Simulation summary

[transition-state theory on rev-vdW-DF2//r²SCAN+rVV10] β-Si3N4(0001) with 6.0 × 10¹⁴ cm⁻² OH and 6.0 × 10¹⁴ cm⁻² NH, reaction O-H* + Ru(acac)2(CO)2 → O-Ru(acac)(CO)2* + Hacac (Ru(acac)2(CO)2 = bis(acetylacetonato)dicarbonylruthenium), 1.50 nm² cell, gas at 10 Pa (remark: this method missed its lab check on sticking probabilities; the saddle may be that of another motion; the slab has a lower form): Arrhenius activation energy of the reaction from the adsorbed state at 250 °C = 1.14 eV, log10 k_fwd (k_fwd in s⁻¹, adsorbed reactant) at 250 °C = 2.2, log10 of the backward rate constant (s⁻¹) at 250 °C = 10.2, log10 of the reactive sticking coefficient at 250 °C = -11.3
[transition-state theory on HSE06-D3(BJ)//r²SCAN+rVV10] a-SiO2 (4.1 OH/nm²), reaction O-H* + Mo(NtBu)2(NMe2)2 → O-Mo(NtBu)2(NMe2)* + HNMe2 (Mo(NtBu)2(NMe2)2 = bis(tert-butylimido)bis(dimethylamido)molybdenum) at a full inhibitor layer of bis(dimethylamino)dimethylsilane (bound by SiMe2(NMe2)2 + H* → SiC4H12N* + C2H7N; 2.1 per nm²), 1.45 nm² cell, gas at 10 Pa (remark: not checked against measurements; from a constrained structure, not a true saddle; one patch of a glass that a learned potential made; the slab has a lower form; with estimated vibrations): Arrhenius activation energy of the reaction from the adsorbed state at 250 °C = 1.00 eV, log10 k_fwd (k_fwd in s⁻¹, adsorbed reactant) at 250 °C = -1.8, log10 of the backward rate constant (s⁻¹) at 250 °C = 8.4, log10 of the reactive sticking coefficient at 250 °C = -14.3